Calculated properties

Sn3Bi–a-HfO2 interface
functional: DFT-r2SCAN
remark: a learned potential made the glass; this method failed a lab check: effective work function on HfO₂
effective work function: 4.11 eV

R-3m RbDyS2(11-20) on P41212 TeO2(100)
functional: r2SCAN+rVV10 with HSE06 band edges
remark: 4f levels left out
valence band offset Ev(film) − Ev(substrate): 0.822 eV
conduction band offset Ec(film) − Ec(substrate): -0.164 eV

monolayer antimonene on Mo(111)
functional: r2SCAN+rVV10
remark: the sheet didn't stay whole
unrelaxed work of separation W_sep: 4.15 J m-2
interfacial separation d_int: 1.27 Å
contact work function: 4.16 eV
vacuum-level shift ΔE_vac upon sheet adsorption: 0.0609 eV

MgGeO3(110)/Bi2O2Se(103) stack
functional: r2SCAN+rVV10
work per unit area to separate the interface into two free surfaces: 0.882 J m-2
shortest nearest-neighbor distance across the interface: 1.99 Å
interface dipole potential step ΔV: 0.157 eV

TiO2(112) [I41/amd] grown on Bi2TeO6(010)
functional: r2SCAN+rVV10 with HSE06 band edges
valence band offset Ev(film) − Ev(substrate): -0.290 eV
conduction band offset Ec(film) − Ec(substrate): 0.336 eV

Ge(100)/BaCu2O2(001) stack
functional: r2SCAN+rVV10
work per unit area to separate the interface into two free surfaces: 1.54 J m-2
shortest nearest-neighbor distance across the interface: 1.88 Å
interface dipole potential step ΔV: 1.95 eV

WN(0001)/rhombohedral MoS2(0001) stack, fit 2
functional: r2SCAN+rVV10
shortest nearest-neighbor distance across the interface: 2.39 Å
interface dipole potential step ΔV: 0.333 eV

MoSi2(110)/TlBiS2(0001) interface
functional: r2SCAN+rVV10 with HSE06 band edges
remark: this method failed a lab check: a barrier's change between two metals on one substrate
hole injection barrier: 0.884 eV

YIr2(100)/Sb2S3(100) stack
functional: r2SCAN+rVV10
remark: this method failed a lab check: work of separation
work per unit area to separate the interface into two free surfaces: 2.46 J m-2

Ti3Mo–a-Al2O3 interface
functional: DFT-r2SCAN
remark: a learned potential made the glass
Φm of the separated electrode: 3.58 eV
unrelaxed work of separation: 3.70 J m-2

Al0.6875Ga0.3125Sb/Al0.25Ga0.75Sb on Al0.5625Ga0.4375Sb(001)
functional: HSE06 + spin-orbit coupling
conduction band offset Ec(second layer) − Ec(first layer): -0.318 eV
valence band offset Ev(first layer) − Ev(second layer): -0.210 eV
calculated Eg(first layer): 1.37 eV
calculated Eg(second layer): 0.838 eV

β-Al1.25Ga0.75O3–β-Al0.5Ga1.5O3 heterointerface, (010) orientation, at the in-plane lattice constant of β-Al1.25Ga0.75O3
functional: a dielectric-dependent hybrid + spin-orbit coupling
conduction band offset Ec(second layer) − Ec(first layer): -0.875 eV
calculated Eg(first layer): 6.74 eV
calculated Eg(second layer): 5.71 eV